First-principles data

Task: estimate the LDA result for Ga substituting for Hg (site 2 of 2) in CdHg4Te5 [Cm] (1 in 12) (remark: doubtful).
Answer: substitutional energy 0.21 eV

Q: What does r2SCAN+rVV10 give for Ta substituting for Hf in SnHfSe3 [P-1] (1 in 6)?
A: The substitutional energy is 2.54 eV.

Q: What does PBEsol give for a vanadium-for-antimony substitution (6-fold site) in Sb4Te3 [R-3m, rhombohedral] (sublattice concentration 1/16)?
A: The substitutional energy is -0.03 eV.

Task: estimate the PBEsol+D3 result for the point defect Sb_Te in Cd3HgSe2Te2 [Cmm2, orthorhombic] (sublattice concentration 1/8) (remark: doubtful: it includes the strain energy of another functional's geometry).
Answer: substitutional energy 1.32 eV

Q: What does GAM give for the point defect Sb_S (next to 1 Nb and 2 Ta) in TaNb2WS8 [Pmm2, orthorhombic] (sublattice concentration 1/16) (remark: doubtful: it includes the strain energy of another functional's geometry)?
A: The substitutional energy is 1.56 eV.

Q: What does r²SCAN give for the point defect Ni_Fe (8-fold site) in eta-Fe5Si3 (sublattice concentration 1/20)?
A: The substitutional energy is -0.27 eV.

Q: What does r2SCAN+D3(BJ)+SOC give for the point defect Bi_Sb in Sc2AsSb [P63/mmc, hexagonal] (sublattice concentration 1/8) (remark: doubtful: it includes the strain energy of another functional's geometry)?
A: The substitutional energy is 0.60 eV.

Task: estimate the WC result for the point defect Fe_Cu (9-fold site) in Sc3Cu4Sn2 [P31m, trigonal] (sublattice concentration 1/12) (remark: doubtful: it includes the strain energy of another functional's geometry).
Answer: substitutional energy 1.11 eV

Task: estimate the HSE06 result for the point defect S_N in Hf4InGaN2 [P-6m2, hexagonal] (sublattice concentration 1/8) (remark: doubtful).
Answer: substitutional energy 1.97 eV

Task: estimate the LDA result for the point defect Sb_P in GaPO2S2 [P1, triclinic] (sublattice concentration 1/6) (remark: doubtful: it includes the strain energy of another functional's geometry).
Answer: substitutional energy 2.84 eV

Task: estimate the HSE06 result for Pd substituting for Bi (site 2 of 2) in SrBi2O4 [C2/m] (1 in 8) (remark: doubtful: it includes the strain energy of another functional's geometry).
Answer: substitutional energy 2.76 eV

Task: estimate the GAM result for Pb substituting for In in AuIn [P63/mmc] (1 in 16) (remark: doubtful: it includes the strain energy of another functional's geometry).
Answer: substitutional energy 0.20 eV

Q: What does r2SCAN+rVV10 give for the point defect Cu_Ni in Li2NiO6I [R3, rhombohedral] (sublattice concentration 1/4) (remark: doubtful: it includes the strain energy of another functional's geometry)?
A: The substitutional energy is 0.47 eV.

Task: estimate the HSE06 result for the point defect Sc_Sr in SrYGa4 [I-4m2, tetragonal] (sublattice concentration 1/5).
Answer: substitutional energy -0.21 eV

Task: estimate the r²SCAN result for Ta substituting for Ti in Ti6Ir7Al16 [Fm-3m] (1 in 6).
Answer: substitutional energy 0.20 eV

Task: estimate the PBEsol result for the point defect Ag_Mg in wolframite-type MgWO4 [P2/c, monoclinic] (sublattice concentration 1/4).
Answer: substitutional energy 6.60 eV

Q: What does PBEsol give for the point defect O_N (next to 3 Mg, 2 Ta and 1 Ti) in Mg4Ta3TiN8 [R-3m, rhombohedral] (sublattice concentration 1/16)?
A: The substitutional energy is -1.99 eV.

Task: estimate the HSE06 result for the point defect Br_P in Y6SbP2Se3 [P-1, triclinic] (sublattice concentration 1/6).
Answer: substitutional energy 1.77 eV

Q: What does HSE06 give for Zr substituting for Hf in SrHfIr2Al [I-4m2] (1 in 5)?
A: The substitutional energy is 0.05 eV.

Q: What does PET-OMat-S (machine-learned potential) give for the point defect As_Ge (site 2 of 7) in SnGe6 [Imm2, orthorhombic] (sublattice concentration 1/24)?
A: The substitutional energy is 0.21 eV.

Task: estimate the r²SCAN result for the point defect Pb_Ag (site 1 of 3) in Pd2Ag5 [C2/m, monoclinic] (sublattice concentration 1/20).
Answer: substitutional energy 0.10 eV

Task: estimate the r²SCAN result for Be substituting for Zn in chalcopyrite ZnGeAs2 [I-42d] (1 in 8) (remark: doubtful).
Answer: substitutional energy 0.10 eV

Task: estimate the PET-OMat-S (machine-learned potential) result for Se substituting for Si in K2NiF4-type Ca2SiO4 [I4/mmm] (1 in 5).
Answer: substitutional energy 7.75 eV

Q: What does r²SCAN give for the point defect Zn_Al (site 1 of 2) in GaAl3As4 [I-42m, tetragonal] (sublattice concentration 1/15) (remark: doubtful)?
A: The substitutional energy is 1.33 eV.